DFT results

orthorhombic SnLa2S5 (space group Pbam, No. 55), at 600 kelvin | r²SCAN | median speed of heat-carrying phonons along the lowest-κ direction: 1.4 km s⁻¹ | median heat-carrier lifetime in the least thermally conductive direction: 2.6 ps
monoclinic TiPO4F (space group C2/c, No. 15), at 300 kelvin | r²SCAN | median heat-carrier speed in the most thermally conductive direction: 3.6 km s⁻¹ | median phonon scattering time for heat-carrying modes in the direction of best heat conduction: 5.6 ps
hexagonal PtBaO3 (space group P6_3mc, No. 186), at 600 kelvin | r²SCAN | median speed of heat-carrying phonons along the lowest-κ direction: 1.5 km s⁻¹ | median heat-carrier lifetime in the least thermally conductive direction: 4.2 ps
orthorhombic ZnCaGeO4 (space group Cmcm, No. 63), at 600 kelvin | r²SCAN | median heat-carrier speed in the most thermally conductive direction: 3.2 km s⁻¹ | median phonon scattering time for heat-carrying modes in the direction of best heat conduction: 3.5 ps
orthorhombic WO2F2 (space group Cmcm, No. 63), at 300 kelvin | r2SCAN+rVV10 | median heat-carrier speed in the most thermally conductive direction: 2.5 km s⁻¹ | median phonon scattering time for heat-carrying modes in the direction of best heat conduction: 2.6 ps
orthorhombic CrSbS3 (space group Pnma, No. 62), at 300 kelvin | r2SCAN+rVV10 | median speed of heat-carrying phonons along the lowest-κ direction: 1.6 km s⁻¹ | median heat-carrier lifetime in the least thermally conductive direction: 23 ps
monoclinic MnAgO2 (space group C2/m, No. 12), at 600 kelvin | r2SCAN+U | median heat-carrier speed in the most thermally conductive direction: 3.4 km s⁻¹ | median phonon scattering time for heat-carrying modes in the direction of best heat conduction: 3.1 ps
orthorhombic IrS2 (space group Pnma, No. 62), at 600 kelvin | r²SCAN | median speed of heat-carrying phonons along the lowest-κ direction: 2.2 km s⁻¹ | median heat-carrier lifetime in the least thermally conductive direction: 24 ps